Simulation summary

## Ca2GdO3(105) surface (space group #71)
r²SCAN+rVV10 results
electron work function: 3.31 eV

## rock-salt SnAs(210) surface (space group #225)
r²SCAN results
electron work function: 4.48 eV

## arsenopyrite (FeAsS), (001) slab, no spin
r²SCAN results
electron work function: 5.01 eV

## marcasite-type RuSb2(101) surface (space group #58)
r²SCAN results
electron work function: 4.68 eV

## Zr2Pd(001) surface (space group #140)
r²SCAN+rVV10 results
electron work function: 3.95 eV

## LaNbGe3(10-10) surface (space group #194)
r²SCAN+rVV10 results
electron work function: 3.97 eV

## Cu2Au6Ga(301) surface (space group #136)
r²SCAN results
electron work function: 4.98 eV

## PtTe5(100) surface (space group #10)
r²SCAN results
electron work function: 4.96 eV

## ε-CoSi(210) surface, no spin
GGA-PBEsol results
electron work function: 4.88 eV
experiment: CoSi (P213): work function = 4.87 eV (polycrystal)

## FePd4(121) surface (space group #87)
r²SCAN results
electron work function: 4.91 eV

## Hf3InN(130) surface (space group #63)
r²SCAN results
electron work function: 3.93 eV

## MAB phase Mn2AlB2(151) surface
r²SCAN results
electron work function: 4.54 eV

## Tb2Ni2Sn(010) surface (space group #71), no spin
r²SCAN results
electron work function: 3.86 eV

## HfNbGe(112) surface (space group #62)
r²SCAN results
electron work function: 4.02 eV

## alpha-MnAs(10-12) surface
r²SCAN results
electron work function: 4.43 eV

## PdAu(111) surface (space group #141)
r²SCAN results
electron work function: 5.14 eV

## NbVP (space group Pnma), (112) surface
r²SCAN results
electron work function: 4.16 eV

## Zr2Ni6Cu(26-1) surface (space group #12), no spin
r²SCAN results
electron work function: 4.03 eV

## ordered TiGe0.25Si1.75(20-1) surface (space group #2)
r²SCAN results
electron work function: 4.48 eV

## Ta5GeSi2 (space group I4/mcm), (310) surface
r²SCAN results
electron work function: 4.12 eV

## Nb5Sn(11-20) surface (space group #164)
r²SCAN results
electron work function: 4.30 eV

## Sc2Ir5BeB2(110) surface (space group #127)
r²SCAN results
electron work function: 4.30 eV

## Ti4C3(311) surface (space group #12)
r²SCAN+rVV10 results
electron work function: 3.57 eV

## PrRhIn2(170) surface (space group #63)
r²SCAN results
electron work function: 3.48 eV